First-principles data

PBE+D3 predicts that Al₅In₂P₂Sb₅ [Cm] has a calculated band-gap energy of 0.46 eV.
PBEsol predicts that calcite-type scandium borate (shear strain of +1.2% between the [0001] and [1-100] directions) has a calculated band-gap energy of 4.22 eV.